LaCoIn₆ (space group P4/mmm) by DFT (PBEsol) → D(E) averaged from about 0.2 eV below to about 0.2 eV above EF 0.441 states/eV per atom, arithmetic mean of the Voigt and Reuss shear moduli 32.04 GPa, modulus of elasticity (Hill average) 83.18 GPa, C11 106.9 GPa, C12 51.94 GPa, C13 50.27 GPa